Simulation summary

At the LAK on r²SCAN geometries level, a Zn atom (bonded to 4 O; 2.65 Å from the defect) at interstitial H (charge -1; as H on metal; nearest metals In at 1.8 Å, Zn at 2.7 Å, Zn at 2.7 Å, Ga at 2.9 Å and Ga at 3.3 Å) in underdense amorphous InGaZnO₄ of density 5.24 g/cm³ (remark: such values missed their lab check; a learned potential made the glass; usually not the lowest form at this charge) shows a zinc-67 quadrupolar coupling C_Q of -16.6 MHz.